Computed values

compound; symmetry; system; theory; r_min(Mg–Se), charge state q = 0 [Å]; displacement of Mg from the lattice site in charge state 0 [Å]; r_min(Mg–Se), charge state q = -2 [Å]; displacement of Mg from the lattice site in charge state -2 [Å]
cristobalite-like GeSe2; I-42d, tetragonal; Mg-for-Ge substitution; DFT-HSE06; 2.45; 1.60; 2.53; 0.02